Simulation summary

With revTPSS, we obtain for Cr1 Ru2 (No. 12) an electronic density of states near the Fermi level (within about 0.2 eV) of 1.023 states/eV per atom.
Calculations on Bi3As5Te6 (Pm) (-2% biaxial strain in the (001) plane) with r2SCAN yield a computed E_gap of 0.0 eV.
Calculations on hP12-WB2 (P63/mmc) with LDA yield an electronic density of states near the Fermi level (within about 0.4 eV) of 0.266 states/eV per atom.
Calculations on O12 W1 Y6 (No. 148) (at 8 GPa) with r2SCAN yield a lowest photon energy hν with α ≥ 10 μm⁻¹ of 4.064 eV, a spectral reflectance at 589 nm of 13.63 %, a RI at 589 nm of 2.171, an Im(ñ) at 589 nm of 0.000, a RI at 193 nm of 2.398 and an Im(ñ) at 193 nm of 0.322.
With PBEsol, we obtain for B1 Co4 U1 (No. 191) (remark: doubtful) a heat of formation of -0.3 eV atom⁻¹.
With PBEsol, we obtain for Au2CdSiSe4 (I-42m) a theoretical density of 7.111 g/cc, an avg. NN distance rNN of 2.427 Å, a cell parameter a of 5.868 Å, a c of 11.54 Å and a mean Au-site bond distance (CN = 4) of 2.567 Å.
Calculations on ullmannite-type IrBiS (-2.4% uniaxial strain along [001]) with PBEsol yield a total energy per atom referenced to zero strain of 8.695 meV/atom and a σ (uniaxial, tension positive) of -6.049 GPa.
With r2SCAN, we obtain for S3 Sc5 Se1 Si1 (No. 8) (-2.4% biaxial strain in the (010) plane) an average volume per atom of 18 A^3/atom.
With MACE-MPA-0 (machine-learned potential), we obtain for Sb4 Sn3 (No. 215) (at 2 GPa) an average volume per atom of 33 A^3/atom.
Calculations on layered perovskite Sr2MoO4 (I4/mmm) (-1% uniaxial strain along [001]) with r2SCAN yield an average volume per atom of 14 A^3/atom.
Calculations on Cr4 Mn3 Ru1 (No. 47) with PBEsol yield a computed E_gap of 0.0 eV.
Calculations on Al2 Fe3 Sn1 (No. 164) with PET-OMat-S (machine-learned potential) yield a lowest zone-center optical phonon frequency (negative if imaginary) of 147.3 cm-1.